Calculated properties

Crystal & Symmetry & Functional & Tuned fraction of short-range exact exchange [%] & Spread of the Wannier function used for tuning [Å²] \\
\hline
Ruddlesden-Popper strontium orthotitanate & I4/mmm & an optimally tuned hybrid (PBE-based) & 23.2 & 1.35 \\